Simulation summary

gallium zinc oxide (amorphous, 1 Ga per 1 Zn), Zn atom (bonded to 4 O at 1.96 to 1.99 Å), defect-free quenched configuration #4; r²SCAN with semicore states (remark: such values missed their lab check; a learned potential made the glass); quadrupole coupling C_Q of ⁶⁷Zn -8.0 MHz
gallium zinc oxide (amorphous, 2 Ga per 1 Zn), Zn atom (bonded to 4 O; to 5 O without the defect; 2.87 Å from the defect) at an O vacancy holding one H (charge +1; as H on metal; the missing O was bonded to 2 Ga and 1 Zn; nearest metals Ga at 1.7 Å, Zn at 2.0 Å, Ga at 2.5 Å, Zn at 2.9 Å and Ga at 3.1 Å); LAK on r²SCAN geometries (remark: such values missed their lab check; a learned potential made the glass; includes a lasting rearrangement of the glass); quadrupole coupling C_Q of ⁶⁷Zn 22.8 MHz